Computed values

La2Mo2Si2C (space group C2/m)
functional: r²SCAN
volume-specific absorption cross-section σ_abs/V of a small sphere in H₂O (400–700 nm): 13 μm²/μm³
volume-specific absorption cross-section σ_abs/V of a small sphere in H₂O (700–1350 nm): 4.6 μm²/μm³

Pd4CuGa (space group Cmmm)
functional: r²SCAN
volume-specific absorption cross-section σ_abs/V of a small sphere in H₂O (400–700 nm): 21 μm²/μm³
volume-specific absorption cross-section σ_abs/V of a small sphere in H₂O (700–1350 nm): 4.7 μm²/μm³

Ba3In2SnBi6 (space group P-3m1)
functional: r²SCAN+rVV10
volume-specific absorption cross-section σ_abs/V of a small sphere in H₂O (400–700 nm): 19 μm²/μm³
volume-specific absorption cross-section σ_abs/V of a small sphere in H₂O (700–1350 nm): 4.5 μm²/μm³

Au5ZnSb (space group P4/mmm)
functional: r²SCAN
volume-specific absorption cross-section σ_abs/V of a small sphere in H₂O (400–700 nm): 20 μm²/μm³
volume-specific absorption cross-section σ_abs/V of a small sphere in H₂O (700–1350 nm): 2.0 μm²/μm³

Y2RhIr3Si4 (space group P-4m2)
functional: r²SCAN
volume-specific absorption cross-section σ_abs/V of a small sphere in H₂O (400–700 nm): 19 μm²/μm³
volume-specific absorption cross-section σ_abs/V of a small sphere in H₂O (700–1350 nm): 5.1 μm²/μm³

La2AlGe3 (space group Imm2)
functional: r²SCAN
volume-specific absorption cross-section σ_abs/V of a small sphere in H₂O (400–700 nm): 16 μm²/μm³
volume-specific absorption cross-section σ_abs/V of a small sphere in H₂O (700–1350 nm): 5.9 μm²/μm³

ScRh2Cu (space group P4/mmm)
functional: r²SCAN
volume-specific absorption cross-section σ_abs/V of a small sphere in H₂O (400–700 nm): 12 μm²/μm³
volume-specific absorption cross-section σ_abs/V of a small sphere in H₂O (700–1350 nm): 5.2 μm²/μm³

GdAg2In (space group Fm-3m)
functional: r²SCAN
volume-specific absorption cross-section σ_abs/V of a small sphere in H₂O (400–700 nm): 19 μm²/μm³
volume-specific absorption cross-section σ_abs/V of a small sphere in H₂O (700–1350 nm): 5.6 μm²/μm³

SrMg2Cu (space group Cmcm)
functional: r²SCAN
volume-specific absorption cross-section σ_abs/V of a small sphere in H₂O (400–700 nm): 19 μm²/μm³
volume-specific absorption cross-section σ_abs/V of a small sphere in H₂O (700–1350 nm): 6.1 μm²/μm³

Sc3Co2Ge7 (space group Cmmm)
functional: r²SCAN
volume-specific absorption cross-section σ_abs/V of a small sphere in H₂O (400–700 nm): 12 μm²/μm³
volume-specific absorption cross-section σ_abs/V of a small sphere in H₂O (700–1350 nm): 4.6 μm²/μm³

Sr2ScPt3Ge4 (space group P-4m2)
functional: r²SCAN
volume-specific absorption cross-section σ_abs/V of a small sphere in H₂O (400–700 nm): 22 μm²/μm³
volume-specific absorption cross-section σ_abs/V of a small sphere in H₂O (700–1350 nm): 7.6 μm²/μm³

ScZrAs (space group P4/nmm)
functional: r²SCAN
volume-specific absorption cross-section σ_abs/V of a small sphere in H₂O (400–700 nm): 15 μm²/μm³
volume-specific absorption cross-section σ_abs/V of a small sphere in H₂O (700–1350 nm): 6.5 μm²/μm³

Au2ZnSn (space group Pmmn)
functional: r²SCAN
volume-specific absorption cross-section σ_abs/V of a small sphere in H₂O (400–700 nm): 12 μm²/μm³
volume-specific absorption cross-section σ_abs/V of a small sphere in H₂O (700–1350 nm): 3.8 μm²/μm³

Sr5Al5Sn (space group P-6m2)
functional: r²SCAN
volume-specific absorption cross-section σ_abs/V of a small sphere in H₂O (400–700 nm): 17 μm²/μm³
volume-specific absorption cross-section σ_abs/V of a small sphere in H₂O (700–1350 nm): 4.8 μm²/μm³

BaPdPtSn2 (space group I-4m2)
functional: r²SCAN
volume-specific absorption cross-section σ_abs/V of a small sphere in H₂O (400–700 nm): 26 μm²/μm³
volume-specific absorption cross-section σ_abs/V of a small sphere in H₂O (700–1350 nm): 7.9 μm²/μm³

Pd12AuB4 (space group Im-3)
functional: r²SCAN
volume-specific absorption cross-section σ_abs/V of a small sphere in H₂O (400–700 nm): 19 μm²/μm³
volume-specific absorption cross-section σ_abs/V of a small sphere in H₂O (700–1350 nm): 5.9 μm²/μm³